DFT results

adsorbate-free Pt(111), surface Pt atom (bonded to 9 Pt, and to N of the adsorbate; 0.1 Å above the adsorbate-free surface's top heavy atom; one of 3 alike) beside adsorbed atomic N, 0.94 nm⁻² coverage by r2SCAN on r2SCAN+rVV10 geometries => ground-state QTAIM charge of Pt 0.21 e, Q_Bader of Pt (final state, incl. core-hole charge) 0.22 e
Al3Ni2 (P-3m1, trigonal), Pt_Al, most stable of the symmetry-inequivalent sites by r2SCAN meta-GGA => Pt Bader charge -1.75 e, magnetic moment on the Pt atom 0 μ_B, Ω_rel 1.4 Å³, nearest Pt–Ni separation 2.54 Å, nearest Pt–Al separation 2.59 Å
one Pt atom dissolved in the fluorosilicate dielectric (SiOF) with 7% F, charge +1 e, most stable site in each amorphous cell, cell-averaged by r2SCAN meta-GGA (remark: the glass is a bond-switching model) => net Bader charge of Pt 0.57 e, N↑ − N↓ 1 μ_B
a-Al2O3 with F coverage of 7.2 nm⁻², Pt atom (bonded to 8 C) of intact adsorbed Pt(MeCp)Me3, 0.90 nm⁻² coverage by r2SCAN on r2SCAN+rVV10 geometries (remark: one small patch, and a learned potential made the glass; the surface is metastable, as it has a lower form) => ground-state QTAIM charge of Pt 0.49 e, Q_Bader of Pt (final state, incl. core-hole charge) 0.46 e, extra electrons in the adsorbate's Bader volumes with the core hole relative to the ground state (overestimate of charge transfer) 0.08
Nb4N3 (I4/mmm, tetragonal), vacancy-mediated migration of platinum, substitutional on the Nb site, paired with V_Nb by r2SCAN meta-GGA => net Bader charge of the Pt atom in the transition state -0.75 e, μ(Pt) at the transition state 0 μ_B, transition-state relaxation volume 3.3 Å³, shortest Pt–N separation in the transition-state geometry 2.50 Å, shortest Pt–Nb separation in the transition-state geometry 2.59 Å
Pt interstitial in a-Ti47N33O20, optimized from starting points in the largest free-volume pockets, avg. over sites by r2SCAN meta-GGA (remark: a learned potential made the glass) => Bader partial charge of platinum at rest, not at the saddle point -1.20 e, V_Bader(Pt) at the energy minimum 25.3 Å³, atomic magnetic moment of Pt at a local energy minimum 0 μ_B, d_min(Pt–X) at rest, X = any neighbouring atom 2.36 Å